the lead sulfide Pb6S5 in C2/m (+1% biaxial strain in the (001) plane) was studied in revTPSS, where its density of states N(E) averaged over approximately EF ± 0.4 eV equals 0.185 states/eV per atom. Within RPA@r²SCAN, PNO in P32 is found to have a structural energy difference relative to the I212121 form of 21.39 meV atom⁻¹. intermetallic Rh2AgCu3 in P4/mmm was studied in r2SCAN, where its density equals 10.48 g/cm^3, its average nearest-neighbor distance equals 2.615 angstrom, its a-axis lattice constant equals 2.712 angstrom, its cell parameter along the c axis equals 10.87 angstrom and its average distance from the Cu site to its 14 nearest neighbors equals 2.799 angstrom. Mo2SSe2Te in Pm (+2% biaxial strain in the (001) plane) was studied in r²SCAN+D3(BJ) (remark: without LO-TO splitting), where its highest Γ-point phonon frequency equals 393 cm^-1. Within SOGGA11, ZrTa3SiGe3Te4 in Cm is found to have a density of states N(E) averaged over approximately EF ± 0.4 eV of 0.418 states/eV per atom. Within DD-r²SCANH, the yttrium indium sulfide YInS3 in Cm is found to have a computed E_gap of 2.4 eV. the rubidium tin arsenide RbSnAs in R3m was studied in PBEsol+D3(BJ), where its computed E_gap equals 0.6 eV. the potassium cadmium fluoride K2CdF6 in Fm-3m (on the lattice of Rb2CdF6) was studied in r2SCAN (remark: doubtful: a missing or small moment may come from starting with too little spin, or none), where its computed E_gap equals 0.0 eV. Within r²SCAN+rVV10, intermetallic LaNiZnAl in R3m is found to have a volume per atom of 20 A^3/atom. AuGeBi in P3m1 was studied in PET-OMat-S (machine-learned potential) (remark: doubtful: it relaxed to a cell whose proportions differ from the given one's by over 8%), where its arithmetic mean of the Voigt and Reuss shear moduli equals 7.12 GPa, its Young's modulus (Voigt–Reuss–Hill average) equals 20.30 GPa, its single-crystal elastic constant C11 equals 75.25 GPa, its single-crystal elastic constant C12 equals 61.37 GPa, its single-crystal elastic constant C13 equals 28.87 GPa and its single-crystal elastic constant C33 equals 49.27 GPa. Within optPBE-vdW, RbAuICl in R3m (remark: doubtful: it relaxed to a cell whose proportions differ from the given one's by over 8%) is found to have a formation energy per atom of -1.1 eV per atom. the tantalum niobium hafnium carbide Ta2Nb3HfC6 in P3m1 (on the lattice of Ta2Nb3VC6) was studied in HSEsol, where its density of states N(E) averaged over approximately EF ± 0.4 eV equals 0.259 states/eV per atom. Within LDA, LuAlBr4Cl2 in C2 is found to have a hole effective mass (harmonic mean over directions) of 1.890 m_0. Within HSE06, AgInGa4TeS3Se4 in Cm is found to have a density of 4.806 g/cm^3, an average nearest-neighbor distance of 2.427 angstrom, an a-axis lattice constant of 7.681 angstrom, a b-axis lattice constant of 7.794 angstrom, a cell parameter along the c axis of 12.02 angstrom and a lattice parameter β (conventional cell) of 91.23 degrees. Within PBEsol, the rubidium beryllium arsenide RbBeAs in P-6m2 (remark: without LO-TO splitting) is found to have a highest Γ-point phonon frequency of 531 cm^-1. Within r2SCAN, SrSi2 in Pnma (remark: doubtful) is found to have a static εr of 18. Within r2SCAN, the lanthanum cadmium copper silicide La2CdCuSi2 in P-6m2 is found to have a density of states N(E) averaged over approximately EF ± 0.2 eV of 0.736 states/eV per atom, a directionally averaged bare plasma frequency of 2.479 eV, an ab-plane unscreened plasma frequency of 2.835 eV, a ρ × λ (directional average) of 22.84 10⁻¹⁶ Ω m², an in-plane ρ0 × λ (⊥ c) of 18.60 10⁻¹⁶ Ω m² and a ρλ product along [001] of 41.95 10⁻¹⁶ Ω m². intermetallic HfAg5 in P-62m was studied in r2SCAN, where its ρλ product along [001] equals 10.30 10⁻¹⁶ Ω m². K2RhO2F in P-3m1 was studied in optB88-vdW, where its lowest zone-center optical phonon frequency (negative if imaginary) equals 101.9 cm^-1. Within TM, intermetallic Pd2CuSn in I4/mmm (-4.5% biaxial strain in the (010) plane) is found to have a computed E_gap of 0.0 eV. Within HSE06+BSE, the potassium gallium bismuth oxide K2GaBiO4 in P2/m is found to have a binding energy of the lowest zero-momentum exciton of 0.602 eV, a lowest dipole-allowed exciton energy of 2.643 eV and a BSE refractive index at 589 nm of 2.362. HgZn2S2Se in Imm2 was studied in PET-OMat-S (machine-learned potential), where its K0 equals 58 GPa. Hf2RuPd in Fm-3m was studied in WC, where its volume per atom equals 17 A^3/atom. Within PET-OMat-S (machine-learned potential), intermetallic TaNb2Mn3 in P4/mmm is found to have a lowest zone-center optical phonon frequency (negative if imaginary) of 85.29 cm^-1.